Computed values

Within DFT-r2SCAN, an O atom (bonded to 2 Ga and 1 Zn; 3.47 Å from the defect) at an O vacancy (charge +2; the missing O was bonded to 1 Ga and 2 Zn; nearest metals Ga at 2.0 Å, Zn at 2.1 Å, Zn at 2.7 Å, Ga at 3.1 Å and Ga at 3.1 Å) in a-InGaZnO4 obtained at a quenching rate of 3 K ps⁻¹ (remark: not checked against measurements; a learned potential made the glass; the structure isn't a minimum in HSE06; includes a lasting rearrangement of the glass; without the cell's charged background, about 0.2 eV higher per unit of positive charge; with the core hole its sign may differ) is found to have an initial-state ΔBE(O 1s) vs. the O mean in the defect-free film of -0.22 eV and an O 1s binding energy shift in the initial-state approximation, relative to the same atom without the defect of -0.32 eV.